DFT results

1. α-cristobalite SiO2(101) with 4.9 single silanols per nm², band of the umbrella of CH3 bonded to Hf (one mode per cell) at the reacting site after the step O-H* + Hf(MeCp)2Me(OMe) → O-Hf(MeCp)2Me* + MeOH, 1.6 nm² cell: GGA-PBEsol (remark: not checked against measurements; the product may have lower forms) IR intensity per cell with the field normal to the surface 0.1 km/mol
2. (10-10) face of beta-Si3N4 carrying 4.5 NH2 sites and 4.5 NH sites per nm², band of the wag of NH2 bonded to Si (one mode per cell) at the reacting site after the step N-H* + SiMe3(NMe2) → N-SiMe3* + HNMe2, cell covering 1.3 square nanometres: rev-vdW-DF2 (remark: not checked against measurements; the product may have lower forms; less sure, as it couples to atoms that were held) IR intensity per cell with the field normal to the surface 27 km/mol
3. bare rhodium (111) substrate, band of the bend of NH bonded to N and two Rh (the higher in wavenumber of 2 such; one mode per cell) at the reacting site after the step N2H4 → NHNH2* + H* (N2H4 dissociates at a bond to H), cell covering 1.0 square nanometres: GGA-PBEsol (remark: not checked against measurements; the product may have lower forms) IR intensity per cell with the field normal to the surface 0.0 km/mol
4. bare ruthenium (0001) substrate, band of the antisymmetric C-H stretch of CH3 bonded to Si (2 modes per cell) at the reacting site before the step Cl* + SiMe3* → SiMe3Cl (earlier: SiMe3Cl dissociates at its bond to Cl), cell covering 1.0 square nanometres: r2SCAN+rVV10 (remark: not checked against measurements) IR intensity per cell with the field normal to the surface 3.1 km/mol
5. hydroxylated (1-102) face of α-Al2O3 with 4.1 singly coordinated and 4.1 multiply coordinated OH groups per nm², band of the bend of OH bonded to Al (4 modes per cell) at the reacting site before the step O-H* + HfCl4 → O-HfCl3* + HCl, cell covering 1.2 square nanometres: GGA-PBEsol (remark: not checked against measurements) IR intensity per cell with the field normal to the surface 59 km/mol
6. Si(110) slab with H atoms on the remaining surface sites, band of the Si-H stretch of SiH bonded to three Si (one mode per cell) beside the reacting site before the step Si2H6(g) → SiH3* + SiH3* (at two bonded surface atoms (bare Si and bare Ge)), cell covering 1.3 square nanometres: GGA-PBEsol (remark: not checked against measurements) IR intensity per cell with the field normal to the surface 8.3 km/mol
7. bare tantalum (110) substrate, band of the C-H stretch of CH bonded to two C and Ta (one mode per cell) at the reacting site after the step RuCp2 → Ru(C5H5)* + C5H5*, cell covering 1.2 square nanometres: rev-vdW-DF2 (remark: not checked against measurements; the product may have lower forms) IR intensity per cell with the field normal to the surface 0.0 km/mol
8. amorphous InGaZnO4 with 6.9 OH per nm², band of the O-H stretch of hydrogen-bonded OH bonded to Ga (one mode per cell) at the reacting site after the step O-SnMe3* + H2O → O-SnMe2(OH)* + CH4 (earlier: SnMe4 binds at O-H and loses Me as CH4), 1.2 nm² cell: rev-vdW-DF2 (remark: not checked against measurements; one small patch, and a learned potential made the glass; the product may have lower forms) IR intensity per cell with the field normal to the surface 83 km/mol
9. aminated monoclinic HfO2(001), with 3.8 bridging NH2 and 3.8 bridging OH per nm², band of the bend of OH bonded to two Hf and Mo (the higher in wavenumber of 2 such; one mode per cell) at the reacting site after the step N-H* + MoO2Cl2 → N-MoO2Cl* + HCl, 1.1 nm² cell: GGA-PBEsol (remark: not checked against measurements; the product may have lower forms; rough, from few k-points) IIR per cell (in-plane, x + y) 460 km/mol
10. Ge(100)-(2×1) with coadsorbed SH and H (one pair per dimer, all SH along one edge of the dimer row), band of the Ge-H stretch of GeH bonded to three Ge (one mode per cell) at the reacting site after the step S-H* + MoO2Cl2 → S-MoO2Cl* + HCl, cell covering 1.3 square nanometres: GGA-PBEsol (remark: not checked against measurements; the product may have lower forms) IR intensity per cell with the field normal to the surface 6.5 km/mol
11. AlN(10-10) fully covered with Al–OH and N–H groups (one adsorbate per top-layer Al or N), band of the Al-O stretch of OH bonded to Al (mixed with the bend of OH bonded to Al; 3 modes per cell) at the reacting site before the step O-H* + Hf(NMe2)4 → O-Hf(NMe2)3* + HNMe2, cell covering 0.9 square nanometres: r2SCAN+rVV10 (remark: not checked against measurements) IR intensity per cell with the field normal to the surface 200 km/mol